- TaSi2 (P6222): RPBE + defect scattering theory (remark: not checked against measurements; this defect holds the excess only above a site fraction of about 7e-09 at 400 °C) residual resistivity per at.% excess Ta in the dilute limit, with Ta_Si antisite defects 54.5 micro-ohm cm